DFT results

| formula | symmetry | theory | result |
|---|---|---|---|
| C15 ZrCo2 | Fd-3m, No. 227 | MS2 | spin moment per Zr atom 0.11 Bohr magnetons; spin moment per Co atom 0.95 Bohr magnetons |
| C15 ZrZn2 | Fd-3m | optB88-vdW | spin moment per Zr atom 0.52 Bohr magnetons |
| L12 Zr3Al | - | OFR2 | spin moment per Zr atom 0.00 Bohr magnetons |
| ZrAu2 | I4/mmm | SCAN | spin moment per Zr atom 0.11 Bohr magnetons |